Simulation summary

When MgAu2Ga (space group P63/mmc) (at the r2SCAN equilibrium geometry) is calculated with PBEsol + Boltzmann transport with a constant mean free path (remark: the same calculation in r2SCAN missed its lab check; so anisotropic that a polycrystal's value can lie far from the mean), the ordinary weak-field Hall coefficient at 295 K (negative if electron-like) (field along a) is 3.77 ×10⁻¹⁰ m³/C, the ordinary weak-field Hall coefficient at 295 K (negative if electron-like) (field along c) is 0.534 ×10⁻¹⁰ m³/C and the ordinary weak-field Hall coefficient at 295 K (negative if electron-like) (averaged over directions) is 2.69 ×10⁻¹⁰ m³/C.
We ran HSE06 on r²SCAN geometries on an O atom (bonded to 1 In and 3 Zn; 3.08 Å from the defect) at interstitial H (charge -1; as H on metal; nearest metals Zn at 1.6 Å, In at 2.0 Å, Zn at 2.3 Å, Zn at 2.8 Å and In at 3.3 Å) in non-crystalline In-Zn oxide of metal composition In:Zn = 1:2 (remark: such values missed their lab check; a learned potential made the glass; usually not the lowest form at this charge) and found that its quadrupole coupling C_Q of ¹⁷O is -1.63 MHz.
We ran r2SCAN on AlN (space group P63mc) (wurtzite-type, equal biaxial tensile strain parallel to (0001), out-of-plane lattice parameter optimized) and found that its strain normal to the plane (at 7.5% biaxial strain) is -6.5 %, its strain normal to the plane (at 7.8% biaxial strain) is -7.5 % and its strain normal to the plane (at 8% biaxial strain) is -18.3 %.
We ran PBEsol ΔSCF on r²SCAN+rVV10 geometries on a C atom (in a molecule with no bond to the surface; bonded to 3 H and N; one of 3 alike) of intact adsorbed NMe3 on TiN(111) covered by 2/3 ML O + 1/3 ML OH, both on the N sites that continue the bulk lattice (1.08 nm⁻² coverage) (remark: not checked against measurements; an idealized termination; the hole is probably overscreened in this small cell; a charge-transfer final state, so the main line may lie higher) and found that its core-level C 1s binding-energy shift (relative to C bonded to 3 H and N in gaseous NMe3, after adding the adsorbate-free surface's work function) is -0.24 eV.
We ran r2SCAN on an interstitial O2 molecule in amorphous In-Ga-Zn oxide (In:Ga:Zn = 2:1:1) (charge 0, as a triplet O2 molecule, with O bonded to no metal, and O bonded to Zn at 2.49 Å) (remark: a learned potential made the glass) and found that its O-O bond length is 1.217 Å, its highest harmonic wavenumber of the defect's atoms, with the host held is 1496 cm-1 and its mean Bader charge of that O is -0.08 e.
We ran r²SCAN+rVV10 on a Zr atom (bonded to 4 F, and to 2 O of the surface) of intact adsorbed ZrF4 on OH-terminated α-cristobalite SiO2(101) bearing 4.9 single Si–OH groups per square nanometer (0.61 nm⁻² coverage) and found that its shortest bond length Zr-F is 1.89 Å, its longest bond length Zr-F is 1.98 Å, its shortest bond length Zr-O (to the surface) is 2.40 Å, its longest bond length Zr-O (to the surface) is 2.41 Å and its height above the adsorbate-free surface's top heavy atom is 1.5 Å.
When the reaction Al(Me-amd)(CH3)2* → Al(CH3)2* + Me-amd* on Ru(0001) (Me-amd: N,N'-dimethylacetamidinate) is calculated with harmonic transition-state theory on optB88-vdW//rev-vdW-DF2 (remark: the same calculation in rev-vdW-DF2 missed its lab check on barriers), the log10 of the backward rate constant in s⁻¹ (300 °C, per site at unit coverages) is 9.5 and the log10 of the reaction probability per collision from the gas (300 °C) is 0.0.
When the gas-phase dissociative electron attachment e⁻ + TiCp(NH2)3 → TiCp(NH2)2 + NH2⁻ is calculated with r²SCAN-D4//ωB97X-D3(BJ) (remark: not checked against measurements), the thermochemical threshold energy at 0 K is 2.71 eV.
We ran rev-vdW-DF2//r²SCAN+rVV10 on the reaction Hf* + 4 F* + 4 Hhfac(g) → Hf vacancy + Hf(hfac)4(g) + 4 HF(g) at a top Hf atom (originally bonded to 5 F and 1 O) on a-HfO2 with 6.7 F/nm² (surface unit cell of 1.19 nm²) (remark: r2SCAN+rVV10 missed its lab check on which materials etch; one patch of a glass that a learned potential made; the surface is metastable, as it has a lower form) and found that its overall reaction energy per atom removed is 3.11 eV.
When an In atom (bonded to 5 O and 1 H; to 6 O without the defect; 2.15 Å from the defect) at an O vacancy holding one H (charge -1; as H on metal; the missing O was bonded to 3 In and 1 Zn; nearest metals Zn at 1.7 Å, In at 2.0 Å, In at 2.3 Å, In at 2.3 Å and Zn at 3.0 Å) in InGaZnO4 in the amorphous state is calculated with r2SCAN (remark: such values missed their lab check, which had only other elements; a learned potential made the glass; it may ionize in a larger cell; metals trap two of the electrons, and in HSE06 such forms are almost never as stable as charge +1), the quadrupole coupling C_Q of ¹¹⁵In is 219 MHz and the field-gradient asymmetry η is 0.79.
When the gas-phase reaction TiF4 + H2O → TiF3(OH) + HF is calculated with CCSD(T)//PBE0-D3(BJ) (remark: not checked against measurements; the saddle lies below the separated products; the barrier from the reactants' complex may be much higher), the activation enthalpy at 298 K (one step, from separated reactants) is 29.7 kJ/mol.
When an O atom (bonded to 1 In, 1 Ga and 2 Zn; 2.77 Å from the defect) at an O vacancy holding one H (charge -1; as H on metal; the missing O was bonded to 2 In and 1 Zn; nearest metals Ga at 1.1 Å, Zn at 1.8 Å, Zn at 2.0 Å, In at 3.3 Å and Zn at 3.4 Å) in amorphous In-Ga-Zn-O (In:Ga:Zn = 3:1:1) is calculated with HSE06 on r²SCAN geometries (remark: such values missed their lab check; a learned potential made the glass; it may ionize in a larger cell; metals trap two of the electrons, and in HSE06 such forms are almost never as stable as charge +1), the quadrupole coupling C_Q of ¹⁷O is 3.40 MHz.
We ran ωB97X-D3(BJ) (ωB97X-V for some structures) on the gas-phase reaction Ru(cymene) + Si(OH)4 → RuH(OSi(OH)3)(cymene) (second reactant: a molecular model of a silanol, in a model with no Si-H; surface modeled: silica; cymene: p-cymene) (remark: another of the model's groups binds in the highest saddle, which may lie too low) and found that its activation entropy at 298 K and 1 bar (from separated reactants, singlet path) is -213.0 J/(mol K) and its zero-point contribution to the activation enthalpy (from separated reactants, singlet path) is -1.7 kJ/mol.
When an O vacancy near the interface of amorphous Al2O3 on amorphous InGaZn4O7 (0.4 Å into the amorphous Al2O3 from interface 2) is calculated with TASK (remark: one site in one model; a metastable level in HSE06; the same calculation in HSE06 missed its lab check), the transition level above valence band of amorphous InGaZn4O7 (+1/0) is 1.38 eV.
We ran r²SCAN-D4//ωB97X-D3(BJ) on gaseous ZrCl(NMe2) (name: chloro(dimethylamido)zirconium) (remark: not checked against measurements; a ground state's spin is unsure) and found that its vertical ionization energy is 6.46 eV, its adiabatic ionization energy is 6.16 eV, its vertical electron affinity is 0.61 eV and its adiabatic electron affinity is 0.70 eV.
When the reaction Ge2H6(g) → GeH3* + GeH3* (dissociative adsorption) at the two atoms of one dimer (bare Ge and bare Ge) on otherwise H-covered Ge0.875Sn0.125(001)-2×1, strained to the lattice of Ge (−1.9%) (2.56 nm² cell) is calculated with HSE06-D3(BJ)//r²SCAN+rVV10 (remark: r2SCAN+rVV10 missed its lab check on barriers; one random arrangement of the alloy), the activation barrier (from the adsorbed state) is 0.54 eV, the transition-state energy (relative to the separated reactants) is -0.20 eV, the reverse barrier is 2.03 eV and the overall barrier (largest rise from any state to a later one) is 0.54 eV.
When a single gas-phase pair of neutral He and Ag atoms (lowest-energy state found, with respect to the isolated atoms) is calculated with scalar-relativistic PBE0 (remark: not checked against measurements), the interaction energy (0.07 Å apart) is 10979.7 eV, the interaction energy (0.1 Å apart) is 6374.0 eV, the interaction energy (0.125 Å apart) is 4395.6 eV, the interaction energy (0.15 Å apart) is 3188.7 eV, the interaction energy (0.2 Å apart) is 1880.7 eV and the interaction energy (0.25 Å apart) is 1222.6 eV.
We ran optB88-vdW//r²SCAN+rVV10 on the reaction HfI4 → HfI3* + I* at a full inhibitor layer of butanethiol (bound by BuSH → C4H9S* + ½ H2; 6.1 per nm²) on Cu(111) (clean surface) (1.48 nm² surface unit cell) (remark: not checked against measurements; a product has no bond to the surface, and might desorb; includes a rearrangement of the surface; the inhibitors move aside, over an unknown barrier) and found that its reaction energy (from the separated reactants to the adsorbed products) is -0.51 eV.
We ran harmonic transition-state theory on RPBE//rev-vdW-DF2 on the reaction CHCCHCHC* → CCHCHC* + CH* on Ir(111) (remark: no saddle, as the path falls straight to the products) and found that its log10 of the forward rate constant in s⁻¹ (200 °C) is 2.8, its log10 of the forward rate constant in s⁻¹ (300 °C) is 4.6, its log10 of the forward rate constant in s⁻¹ (400 °C) is 5.8 and its log10 of the backward rate constant in s⁻¹ (300 °C, per site at unit coverages) is 2.1.
When the CH3CH* fragmentation step giving CH3* + CH* on an IrAl(110) slab with an Al/Ir mixed termination is calculated with harmonic transition-state theory on rev-vdW-DF2 (remark: this method missed its lab check on barriers), the log10 of the forward rate constant in s⁻¹ (200 °C) is -0.3, the log10 of the forward rate constant in s⁻¹ (300 °C) is 2.1, the log10 of the forward rate constant in s⁻¹ (400 °C) is 3.7 and the log10 of the backward rate constant in s⁻¹ (300 °C, per site at unit coverages) is 3.0.
When an O atom (neighbours Ga at 1.81 Å (which has 4 O), In at 2.12 Å (5 O), In at 2.16 Å (5 O); 3.39 Å from the defect) at an O vacancy (charge 0; the missing O was bonded to 4 In; nearest metals In at 1.9 Å, In at 2.1 Å, In at 2.3 Å, In at 3.0 Å and Ga at 3.2 Å) in non-crystalline In-Ga oxide of metal composition In:Ga = 3:1 is calculated with LAK with a full core hole on r²SCAN geometries (remark: such values missed their lab check; a learned potential made the glass; it may ionize in a larger cell), the shift of the onset of the O K-edge absorption (relative to the same atom without the defect) is -0.25 eV and the shift of the centroid of the O K-edge absorption (relative to the same atom without the defect) is 0.18 eV.
When a single Sb_Si defect 2.5 Å beneath the Si-terminated t-WSi2(112) surface is calculated with rev-vdW-DF2 (remark: this method missed its lab check on pure metals; metastable, as a structure with a displaced host atom lies lower), the substitution energy (Sb taken from gaseous SbH3 minus 3/2 H2, Si returned to solid Si) is 0.78 eV and the segregation energy (from the like site 4.4 Å deep, negative if this site is favored) is 0.24 eV.
We ran r²SCAN-D4//ωB97X-D3(BJ) on gaseous MnO2Cl (name: chlorodioxomanganese) (remark: not checked against measurements; the double hybrid and the other functionals disagree; a ground state's spin is unsure) and found that its vertical ionization energy is 10.88 eV, its adiabatic ionization energy is 10.72 eV and its adiabatic electron affinity is 3.01 eV.
When MeCpH adsorbed on Si-terminated PtSi(011) (axes b < a < c) (MeCpH: 1-methylcyclopentadiene) is calculated with detailed balance with unit sticking on r²SCAN+rVV10//rev-vdW-DF2 (remark: the same calculation in rev-vdW-DF2 missed its lab check on binding energies), the log10 of the desorption rate constant in s⁻¹ (200 °C) is -7.6, the log10 of the desorption rate constant in s⁻¹ (300 °C) is -3.1 and the log10 of the desorption rate constant in s⁻¹ (400 °C) is 0.1.